DFT (r2SCAN) run on LaPd2O4 (100) surface (I4_1/a, tetragonal) finished: E_surf = 1.4 J/m^2
DFT (r2SCAN) run on Nb2IrB2 (031) surface (Pnnm, orthorhombic) finished: E_surf = 2.8 J/m^2
DFT (r2SCAN) run on BaAl2Ti2O8 (110) surface (C2/c, monoclinic) finished: E_surf = 1.0 J/m^2
DFT (r2SCAN) run on Tb2ZrAl9 (P4/mmm), (113) surface finished: E_surf = 1.3 J/m^2
DFT (r2SCAN) run on SrMg11Pt (021) surface (C2/m, monoclinic) finished: E_surf = 0.8 J/m^2
DFT (r2SCAN) run on Cs8Hg7RuH8F48 (P1), (010) surface (remark: perhaps lowered by a distortion) finished: E_surf = 0.2 J/m^2
r2SCAN+rVV10 run on Pb5Bi3 (013) surface (Amm2, orthorhombic) (remark: perhaps lowered by a distortion) finished: E_surf = 0.5 J/m^2
DFT (r2SCAN) run on Ba2(O2)F2 (001) surface (C2/m, monoclinic) finished: E_surf = 0.4 J/m^2
DFT (r2SCAN) run on BaNd2NiO5 (015) surface (Immm, orthorhombic) finished: E_surf = 1.0 J/m^2
DFT (r2SCAN) run on Lu7Ni2Te2 (001) surface (Imm2, orthorhombic) finished: E_surf = 0.9 J/m^2
DFT (r2SCAN) run on Nd4MgIr (100) surface (F-43m, cubic) finished: E_surf = 1.0 J/m^2
DFT (r2SCAN) run on Lu2Fe3Al (21-31) surface (R-3m, rhombohedral) finished: E_surf = 1.8 J/m^2
DFT (r2SCAN) run on Mn4C (110) surface (Pm-3m, cubic) finished: E_surf = 2.3 J/m^2
DFT (r2SCAN) run on Be8Sn7GeAs16 (114) surface (I-4, tetragonal) finished: E_surf = 0.9 J/m^2
DFT (r2SCAN) run on Ag16Mg7ZnGe8O32 (101) surface (I-4, tetragonal) (remark: may be polar) finished: E_surf = 0.9 J/m^2
r2SCAN+rVV10 run on ZrSn2Se4 (210) surface (Pbam, orthorhombic) finished: E_surf = 0.2 J/m^2
DFT (r2SCAN) run on Nb3B3C (010) surface (Cmcm, orthorhombic) finished: E_surf = 2.3 J/m^2
DFT (r2SCAN) run on TaNbW (111) surface (Fmm2, orthorhombic) finished: E_surf = 3.0 J/m^2
DFT (r2SCAN) run on Ba8La15WO32 (21-31) surface (R-3m, rhombohedral) (remark: perhaps lowered by a distortion) finished: E_surf = 0.8 J/m^2
DFT (r2SCAN) run on AlTaO4 (P2/c), (110) surface finished: E_surf = 1.4 J/m^2
DFT (r2SCAN) run on Cu2HfGa (10-11) surface (P6_3/mmc, hexagonal) (remark: perhaps lowered by a distortion) finished: E_surf = 2.0 J/m^2
DFT-LDA run on Ga2Sb2Te5 (0001) surface (P-3m1, trigonal) finished: E_surf = 0.2 J/m^2
DFT (r2SCAN) run on MoRh2 (010) surface (Pnma, orthorhombic) finished: E_surf = 2.6 J/m^2
DFT (r2SCAN) run on MgHgCd2Se4 (101) surface (I-42m, tetragonal) finished: E_surf = 0.5 J/m^2
DFT (r2SCAN) run on Ga2O3 (Pbcn), (210) surface finished: E_surf = 1.2 J/m^2
r2SCAN+rVV10 run on RbPbBr3 (Cmcm), (001) surface finished: E_surf = 0.3 J/m^2
DFT (r2SCAN) run on monoclinic Sr2ScSbO6 (10-1) surface finished: E_surf = 1.5 J/m^2
DFT (r2SCAN) run on Ag4In3Sb(SeO4)8 (31-1) surface (C2/m, monoclinic) finished: E_surf = 0.4 J/m^2
r2SCAN+rVV10 run on Nd3Au3Bi4 (411) surface (I-43d, cubic) (remark: may be polar) finished: E_surf = 1.1 J/m^2
DFT (r2SCAN) run on TiCuGa2 (211) surface (P4/mmm, tetragonal) finished: E_surf = 1.8 J/m^2
DFT (r2SCAN) run on Ni5IrGa2 (041) surface (Pbam, orthorhombic) finished: E_surf = 1.8 J/m^2
r2SCAN+rVV10 run on Mo3N2 (10-14) surface (R-3m, rhombohedral) finished: E_surf = 3.1 J/m^2